First-principles data

According to PBEsol, AlIn3SbTe3 in No. 71 (remark: doubtful: the cell and its end members may not have kept one structure) has an alloy formation enthalpy from the I4/mmm parent compounds In4SbTe3 and Al4SbTe3 of 15.27 meV per atom. At the WC level, Al3InSbTe3 in No. 71 (remark: doubtful: it includes the strain energy of another functional's geometry) shows an alloy formation enthalpy from the I4/mmm parent compounds In4SbTe3 and Al4SbTe3 of 16.44 meV per atom.